DFT results

PdNi2Si2 (space group I4/mmm), at 2 gigapascals by r²SCAN -> mean atomic volume 13 Å^3/atom
Cs3LuF6 (space group Fm-3m) by PET-MAD-S 1.6 (machine-learned potential) -> lowest optical phonon frequency at Γ (imaginary shown as negative) -84.92 cm^-1
Ti2InTe4 (space group P2/m) by HISS (remark: doubtful) -> electronic DOS in a window of about ±0.2 eV centered on the Fermi energy 0.460 states/eV per atom
Ta2Al3Ti2 (space group R-3m) by OFR2 -> electronic DOS in a window of about ±0.2 eV centered on the Fermi energy 0.884 states/eV per atom
Co2AgAl (space group P4/mmm) by MACE-MPA-0 (machine-learned potential) -> K_0 136 GPa
NiAlSn (space group F-43m) by GGA-PBEsol (remark: without LO-TO splitting) -> ω_max(Γ) 248 cm^-1
Au3Cu (space group Pmmn), +0.8% (001) biaxial strain by SevenNet-l3i5 (machine-learned potential) -> strain energy per atom 0.753 meV per atom, ⟨σ_∥⟩ (tension positive) 0.892 GPa
Y2CrAlO6 (space group P4/mmm) by GGA-PBEsol (remark: not the ground state) -> elastic stiffness coefficient c44 94.61 GPa, largest single-site spin moment (m_max) 2.289 μ_B, Voigt-Reuss-Hill Poisson ratio ν_VRH 0.263, v_L (polycrystal) 8.096 km/s, transverse sound velocity v_t of the polycrystalline aggregate 4.589 km/s, elastic Debye temperature θ_D 697.6 K